Ta6Mo5Ni (Immm), (001) surface, no spin
functional: r²SCAN
surface energy: 2.7 J/m^2

NbP (I41md), (001) surface
functional: GGA-PBEsol
surface energy: 2.5 J/m^2

perovskite TmVO3(001) surface
functional: r²SCAN
surface energy: 1.8 J/m^2

orthorhombic TaGe(210) surface (Pnma)
functional: r²SCAN
surface energy: 0.8 J/m^2

monoclinic Cs24LaPr7O24(31-2) surface (Cm)
functional: r²SCAN
surface energy: 0.2 J/m^2

orthorhombic Pt3Si2(130) surface (Cmcm)
functional: r²SCAN
surface energy: 1.1 J/m^2

YSb3S6 (P21/m), (20-1) surface
functional: r2SCAN+rVV10
surface energy: 0.4 J/m^2

Be7Cd8SnSi16As32 (I-4), (110) surface
functional: r²SCAN
surface energy: 0.6 J/m^2

cubic Sc3AlO(211) surface (Pm-3m)
functional: r2SCAN+rVV10
surface energy: 1.7 J/m^2

tetragonal UFeGa5(112) surface (P4/mmm)
functional: r²SCAN
surface energy: 1.5 J/m^2

MnCo7 (Fm-3m), (100) surface
functional: r²SCAN
surface energy: 2.4 J/m^2

trirutile NiTa2O6(100) surface
functional: r²SCAN
surface energy: 1.4 J/m^2

orthorhombic Sc2Nb3Si3(231) surface (Amm2)
functional: r²SCAN
surface energy: 2.0 J/m^2

orthorhombic LiSCN(100) surface (Pnma)
functional: r²SCAN
surface energy: 0.1 J/m^2

Rh2As (Pnma), (112) surface
functional: GGA-PBEsol
surface energy: 1.6 J/m^2

rhombohedral ZnAlSbS(11-20) surface (R3m)
functional: r²SCAN
surface energy: 0.4 J/m^2

trigonal CsMo3Cl7(11-22) surface (P-31c)
functional: r2SCAN+U+rVV10
surface energy: 0.2 J/m^2

rhombohedral Sm2(CN2)3(01-12) surface (R-3c)
functional: r²SCAN
surface energy: 0.5 J/m^2

orthorhombic Ra2Y2O5(010) surface (Pbam)
functional: r²SCAN
surface energy: 0.6 J/m^2

monoclinic Ba2CaUO6(001) surface (P21/c)
functional: r²SCAN
surface energy: 0.9 J/m^2

rhombohedral SrSn3Te4(0001) surface (R-3m)
functional: r2SCAN+rVV10
surface energy: 0.4 J/m^2

Pd2Te (Pnma), (210) surface
functional: r²SCAN
surface energy: 0.5 J/m^2

chalcopyrite CuAlS2 (I-42d), (211) surface
functional: r²SCAN
surface energy: 0.8 J/m^2

monoclinic KGdCuO3(001) surface (C2/m)
functional: r2SCAN+U+rVV10
surface energy: 0.7 J/m^2